Within r2SCAN with HSE06 band edges, P on N's site in wurtzite InN in P63mc (with the pure elements as reservoirs) (remark: an unsure finite-size correction; not checked against measurements) is found to have a defect formation energy E^f for a mid-gap Fermi level of 0.60 eV and a lowest-formation-energy charge state at midgap of 0.00 e. Within r2SCAN, Oᵢ in m-HfO₂ (q = -2) is found to have an average Bader charge of 2 O atoms 2.6 Å from the defect center of -1.35 e, a Q_O (Bader, single atom at r = 2.7 Å from the defect centre) of -1.29 e, a Q_O (Bader, single atom at r = 2.9 Å from the defect centre) of -1.36 e, a Q_O (Bader, single atom at r = 3.0 Å from the defect centre) of -1.36 e, a Q_O (Bader, single atom at r = 3.1 Å from the defect centre) of -1.35 e and a Q_Hf (Bader, single atom at r = 3.2 Å from the defect centre) of 2.65 e. the appearance of Cl⁺ from gaseous AlCl₃(NH₃) under electron impact (co-products: AlCl₂(NH₃) + 2 e⁻) was studied in r2SCAN-D4//ωB97X-D3(BJ) (remark: not checked against measurements), where its thermochemical threshold at 0 K equals 18.28 eV. an isolated pair of neutral K and Pd atoms (lowest electronic state found, head-on collision, by centre-of-mass energy) was studied in scalar-relativistic Hartree-Fock (remark: not checked against measurements), where its distance of closest approach at 1 eV equals 2.174 Å, its distance of closest approach at 3 eV equals 1.891 Å, its distance of closest approach at 10 eV equals 1.587 Å, its distance of closest approach at 30 eV equals 1.326 Å, its distance of closest approach at 100 eV equals 1.041 Å and its distance of closest approach at 300 eV equals 0.809 Å. The etch step *RhBr2 + *Br → RhBr3(g) (the Rh is an adatom, and takes Br from the terrace) on Br-covered Rh(111) (1.0 Br atoms per nm² on the terrace) (surface unit cell of 0.99 nm²) was studied in r2SCAN+rVV10 (remark: not checked against measurements; a higher saddle may lie on the way; r2SCAN+rVV10's magnetism here may be an artefact; the product is barely a minimum), where its reverse activation energy from the adsorbed products equals 0.02 eV. A vacancy of O next to interstitial H in monoclinic ZrO2 in P21/c (charge -2, spin 1/2, on the O site with 4 Zr at a mean 2.21 Å, about C1 symmetry, nucleus: O with 4 Zr at 2.13 to 2.29 Å, 2.29 Å from the atom with the most spin) was studied in DD-PBE0 on HSE06 geometries, where its isotropic part of the ¹⁷O hyperfine tensor equals -3.52 MHz, its electron–nuclear dipolar coupling constant T for ¹⁷O (A∥ = A_iso + 2T) equals -2.99 MHz, its eQV_zz/h at the ¹⁷O nucleus equals -0.54 MHz and its net unpaired spin inside the atomic Voronoi polyhedron equals 0.040 electrons. Within ωB97M-V/SMD//B3LYP-D4, the third transition state in the aqueous cleavage of the Si-N bond of Si(NH2)(OH)2-N(SiH3)2 (a cluster model of silicon nitride) by HF with H3O⁺ (3 further explicit waters, etchant at 1 mol/L, its parts already together, associative path; at this point: Si-N breaks) is found to have a Si-N WBO (bond to leaving group) of 0.21, an IAO net charge q(Si) of the central atom of 1.93 e and a charge of the departing N atom in the intrinsic atomic orbital basis of -1.13 e. Within scalar-relativistic Hartree-Fock, the carbon–molybdenum neutral-atom pair in isolation (spin treatment: unrestricted, state: lowest found) (remark: unlike r2SCAN's) is found to have an excess of α over β electrons at an interatomic distance of 0.25 Å of 2, an excess of α over β electrons at an interatomic distance of 0.3 Å of 2, an excess of α over β electrons at an interatomic distance of 0.35 Å of 2, an excess of α over β electrons at an interatomic distance of 0.4 Å of 2, an excess of α over β electrons at an interatomic distance of 0.45 Å of 2 and an excess of α over β electrons at an interatomic distance of 0.5 Å of 2. The mean line of the regular Si atoms inside the Si in a stack of Si3N4 on Si(111) was studied in r2SCAN ΔSCF on HSE06 geometries (remark: one small model of the interface), where its Si 2p core-level binding energy referenced to the VBM of silicon and calibrated against one experimental peak equals 99.30 eV. An In atom (bonded to 5 O; to 6 O without the defect; 2.92 Å from the defect) at interstitial H (charge +1; as a hydroxyl; nearest metals In at 2.4 Å, In at 2.7 Å, In at 2.8 Å, In at 2.9 Å and In at 3.3 Å) in amorphous indium-zinc oxide (2:1 In:Zn) was studied in LAK on r2SCAN geometries (remark: such values missed their lab check, which had only other elements; a learned potential made the glass), where its indium-115 quadrupolar coupling C_Q equals 178 MHz. Within rev-vdW-DF2//r2SCAN+rVV10, Ti(OiPr)4 adsorbed on hydroxylated bixbyite Y2O3(111), with 3.1 bridging OH per nm² (0.52 intact molecules per nm²) (remark: not checked against measurements) is found to have an adsorption energy (negative if bound) of -2.66 eV. Within rev-vdW-DF2, the reaction CH3C(O)N* → CH3CO* + N* on Co(0001) (remark: this method missed its lab check) is found to have a transition-state energy relative to the adsorbed reactant of 0.77 eV.